At the hybrid DFT (HSE06) level, Zr on Hf's site next to interstitial O in HfO2 in Pca21 (charge -1, spin 1/2, about C1 symmetry, nucleus: O with 1 O at 2.00 Å and 4 Hf at 2.07 to 2.88 Å, part of the defect and with the most spin) (remark: this charge is never the stable one; the electron may be partly the host's own) shows a p-projected spin magnetization within the atom's PAW sphere of 0.477 electrons.